Pd9GaSn2 (I4mm), neutral Ga-on-Sn antisite (site 2 of 2), 24-atom cell
functional: GGA-PBEsol
near-Fermi-level density of states (DOS, window half-width ≈ 0.4 eV): 0.386 states/eV per atom

Nb₃Mo₃CoCu (R3), copper-site ruthenium (Ru_Cu), substitution level 1/4
functional: r²SCAN
near-Fermi-level density of states (DOS, window half-width ≈ 0.4 eV): 0.896 states/eV per atom
spin polarisation near the Fermi level: 8.96 %
M_tot per cell: 7.66 Bohr magnetons
largest local magnetic moment (spin contribution): 1.569 Bohr magnetons

Ir₃Rh (P4/mmm), neutral iridium vacancy (V_Ir) (next to 12 Ir), 32 atoms per supercell
functional: HSE
near-Fermi-level density of states (DOS, window half-width ≈ 0.4 eV): 0.791 states/eV per atom

SrNi₂F₆ (P-31m), (11-20) surface plane, 5.2-Å-thick slab
functional: r2SCAN+rVV10
magnetic moment per atom: 0.44 μB per atom